Computed values

- NiSi2 (nickel disilicide), open step edge parallel to [11-2] between (111) terraces, CaF2-type, unreconstructed vicinal (132), 7.6 Å wide terraces terminated by a complete Si-Ni-Si trilayer, monolayer-high step, lowest-energy edge (PBEsol, midpoint of the chemical potential range), stoichiometric, least coordinated atom Si (CN = 5), at the Si site with CN = 6 within 2.80 Å: GGA-PBEsol displacement Δz from the ideal bulk site along the outward normal of the vicinal surface -0.15 Å, average bond length change relative to bulk -1.8 %
- clean TiN(100) surface, reaction MoCl5 → MoCl4* + Cl* at a full inhibitor layer of trimethoxy(phenyl)silane (bound by SiPh(OMe)3 → SiC8H11O2* + CH3O*; 1.1 per nm²), in-plane cell area 1.78 nm², pressure of the gas 10 Pa: transition-state theory on optB88-vdW//r2SCAN+rVV10 (remark: not checked against measurements; its electronic state is in doubt; the product can fall back, so it assumes a further step that takes 1 s; with estimated vibrations) log10(r_net / s⁻¹) per site at 250 °C, competing reactions neglected -3.4, log10(r_net / s⁻¹) per site at 400 °C, competing reactions neglected -2.6, log10(r_net / s⁻¹) per site at 550 °C, competing reactions neglected -2.0
- amorphous gallium zinc oxide with an atomic Ga:Zn ratio of 2:1, Zn atom (bonded to 4 O at 1.88 to 2.07 Å), pristine structure from quench run 1: r2SCAN meta-GGA (remark: such values missed their lab check; a learned potential made the glass) ⁶⁷Zn NQCC (C_Q) -28.4 MHz, asymmetry parameter η of the electric field gradient tensor 0.78
- bare Mo(110) versus amorphous Si3N4 with 4.3 NH2 and 4.3 NH per nm², initial uptake of Mo(CO)6 after the inhibitor pyridine (100 Pa; a layer with a one-molecule gap in each cell wherever it stays), precursor at 10 Pa: transition-state theory on rev-vdW-DF2//r2SCAN+rVV10 (no better than guessing on published processes) (remark: this method missed its lab check on sticking probabilities; first steps on ideal surfaces, not a film's selectivity; one patch of a glass that a learned potential made; the slab has a lower form; this approach missed its lab check on selectivity; uptake on Mo(110) is rough) decadic logarithm of the uptake rate ratio r(Mo(110))/r(Si3N4) at 150 °C 8.6, decadic logarithm of the uptake rate ratio r(Mo(110))/r(Si3N4) at 250 °C 6.7, decadic logarithm of the uptake rate ratio r(Mo(110))/r(Si3N4) at 350 °C 5.4
- gas-phase reaction InH2 → InH + H: a collision-limit estimate on ωB97M-V//PBE0-D3(BJ) (remark: not checked against measurements) upper bound on log10(k∞/s⁻¹) at 200 °C -1.0, upper bound on log10(k∞/s⁻¹) at 300 °C 1.8, upper bound on log10(k∞/s⁻¹) at 400 °C 3.8
- reaction NH2Cl(g) + e⁻ → NHCl(g) + H⁻(g): PBE0-D3(BJ)//ωB97X-D3(BJ) (remark: not checked against measurements) 0 K thermochemical limit for the reaction 3.13 eV
- clean Cu(111) single-crystal surface, ordered monolayer of the carboxylic acid C12H25NO2 (R-COOH → RCOO* + ½ H2, R = 11-aminoundecyl), coverage 3.64 molecules nm⁻², 1 per surface cell: rev-vdW-DF2 number of gauche defects in the tails 0 per cell, average number of bonds between adsorbate and surface, N_b 2 per molecule, avg. bond length, adsorbate O to substrate Cu 1.99 Å
- InSb (indium antimonide) [F-43m], (111) coherent twin boundary, rotational twin, ε_zz = +3% (z normal to the twin plane), with the work term at that fixed stress included: LDA on r2SCAN geometries electron potential energy discontinuity at the fault, positive if higher on the cation-face side -0.006 eV
- conversion of adsorbed AlH(CH3)2Cl and adsorbed RhCl2 into adsorbed Al(CH3)2Cl and adsorbed RhHCl2 on Al/Rh-terminated RhAl(110): rev-vdW-DF2 (remark: this method missed its lab check; a bond is so stretched that an adsorbate may be little more than its pieces; close to its periodic image, so may depend on the cell's size; only an estimate, as no saddle converged; further bonds break past the saddle) activation barrier from reactants adsorbed at infinite separation 0.74 eV
- HCHO* -> HCO* + H* on γ-TiAl(110) with Al termination: RPBE//rev-vdW-DF2 (remark: not checked against measurements) reaction energy with each species adsorbed separately 0.15 eV
- clean (110) facet of W, reaction HfCp(NMe2)3 → C11H22HfN3* + H* (by C-H scission; HfCp(NMe2)3 = (cyclopentadienyl)tris(dimethylamido)hafnium) at a full inhibitor layer of ethanethiol (bound by EtSH → C2H5S* + ½ H2; 6.1 per nm²), less one molecule per cell,, 1.48 nm² periodic slab model: optB88-vdW//r2SCAN+rVV10 (remark: not checked against measurements; a product has no bond to the surface, and might desorb) energy change of reaction from isolated reactants to adsorbed products -0.20 eV
- Si-Si bond cleavage in Si(SiH3)2F-SiH3 (a cluster model of silicon) by F⁻ in aqueous solution, 3 additional explicit H₂O, etchant at 1 mol L⁻¹, associative reaction path: ωB97M-V/SMD//B3LYP-D4 (remark: this method missed its lab check) Gibbs free energy barrier at 25 °C (largest rise from the reactants or any preceding minimum) 71.6 kJ mol⁻¹, decadic logarithm of the Eyring–Polanyi rate per bond in s⁻¹ at 25 °C with etchant at 1 mol dm⁻³ 0.2, log10 k_Eyring (second order, per bond, k in L mol⁻¹ s⁻¹, dilute limit, 25 °C) 0.2
- HfO2, tetragonal, S.G. P42/nmc, 6.25% of cation sites occupied by Ti, -3% biaxial strain relative to the polar phase's (111) plane, lowest-energy orientation for this phase, one Hf30Ti2O64 SQS cell: r2SCAN+rVV10 (remark: the tetragonal cell is distorted, and is tetragonal only on average) Q_Bader(Ti), mean 2.34 e, Q_Bader(Hf), mean 2.73 e, Q_Bader(O), mean -1.35 e
- the gas-phase dissociation Ru(allyl)Cl(CO)2 → RuCl(CO)2 + allyl: B2GP-PLYP-D3(BJ)//ωB97X-D3(BJ) (remark: not checked against measurements) bond dissociation energy at 0 K 2.52 eV
- gaseous GaHF, name: fluorohydridogallium: ωB97M-V without VV10//ωB97X-D3(BJ) (remark: not checked against measurements) mean electronic polarisability at zero frequency 5.05 Å³
- CsCl-type IrAl(110) / N-terminated rock-salt TaN(111) (7 atomic planes) / CsCl-type IrAl(110) junction, written from the bottom layer up, lattice-matched with 8:12:8 surface cells, strains up to 3.2%, close-packed rows misoriented by 7° at the lower interface and 7° at the upper: GGA-PBEsol (remark: the same calculation in r2SCAN missed its lab check; an idealized interface; a layer is distorted or partly rebuilt; a lower structure may exist) interfacial work of adhesion, TaN to upper IrAl 1.88 J/m2
- amorphous phase of In-Ga-Zn-O with 1:3:6 cation stoichiometry, O atom (bonded to 1 In and 2 Zn; to 1 In and 3 Zn without the defect; 3.80 Å from the defect) at interstitial H (charge +1; as a hydroxyl; nearest metals Zn at 2.5 Å, In at 2.5 Å, Zn at 2.8 Å, In at 2.8 Å and Zn at 2.8 Å): r2SCAN meta-GGA (remark: not checked against measurements; a learned potential made the glass; without the cell's charged background, about 0.2 eV higher per unit of positive charge; with the core hole its sign may differ) initial-state ΔBE(O 1s) vs. the O mean in the defect-free film -0.53 eV, ΔE_B(O 1s, initial state) with respect to the same site in the defect-free cell -0.51 eV
- diamond-cubic Ge [Fd-3m], vacancy of Ge, at the measured lattice, charge -1, spin 1/2, about Cs symmetry, nucleus: Ge with 3 Ge at 2.51 to 2.53 Å, 3.35 Å from the atom with the most spin: HSE06 hybrid DFT (remark: probably depends on the cell's size; sensitive to the k-mesh) spin-up minus spin-down electron count in the atom's Voronoi cell 0.015 electrons, s-projected spin magnetization within the atom's PAW sphere 0.006 electrons, p-orbital spin population in the atom's PAW sphere -0.001 electrons, atomic d spin population ρ_d (PAW sphere) 0.002 electrons
- amorphous phase of Cu80C20, melt-and-quench method: r2SCAN on PBEsol geometries (remark: some light atoms bonded to each other; not fully relaxed; a learned potential made the glass) approximate Cu contribution to the projected density of states at the Fermi level 89 %, approximate C contribution to the projected density of states at the Fermi level 11 %
- gas-phase dissociative ionization e⁻ + Pd(allyl)F → Pd(allyl) + F⁺ + 2 e⁻: PBE0-D3(BJ)//ωB97X-D3(BJ) (remark: not checked against measurements) 0 K thermochemical limit for the reaction 21.76 eV
- an adlayer of atomic Sc on Sc/Si-terminated ScSi(010) (axes c < a < b), 1.16 nm² cell: RPBE//rev-vdW-DF2 (remark: not checked against measurements; the program warned about an electronic state) mean formation energy per adsorbate at 10.3 per nm², against Sc(s) 0.22 eV
- amorphous phase of In-Ga-Zn-O with 2:2:1 cation stoichiometry, 28 Ga atoms, pristine structure from quench run 4: r2SCAN with semicore states (remark: such values missed their lab check; a learned potential made the glass) mean absolute ⁷¹Ga quadrupolar coupling constant C_Q over all sites 17.8 MHz, mean absolute ⁷¹Ga C_Q of the 21 GaO4 sites 18.4 MHz, mean absolute ⁷¹Ga C_Q of the 7 GaO5 sites 16.0 MHz
- amorphous phase of In-Ga-Zn-O with 1:3:2 cation stoichiometry, nearest metal to an H on metal at an O vacancy holding one H (charge +1): LAK ΔSCF on r2SCAN geometries (remark: not checked against measurements; a learned potential made the glass) 1σ spread of the Ga 2p core-level binding-energy shift over 14 sites where that atom is Ga 0.28 eV
- H-passivated Si(111) (one H per top-layer Si) after substitution of Cl for H at 5.2 nm⁻², recoil ejection of Cl from the surface, single trajectory, topmost Cl bonded to 1 surface Si atom and given 4.949 eV of kinetic energy along the outward normal, 1.15 nm² supercell, T = 0 K: r2SCAN molecular dynamics local moment μ_Cl (within atomic spheres, t = 10.27 fs) 0.00 μB, local moment μ_Cl (within atomic spheres, t = 22.85 fs) 0.00 μB, local moment μ_Cl (within atomic spheres, t = 38.25 fs) 0.00 μB, local moment μ_Cl (within atomic spheres, t = 58.05 fs) 0.39 μB, local moment μ_Cl (within atomic spheres, t = 84.45 fs) 0.46 μB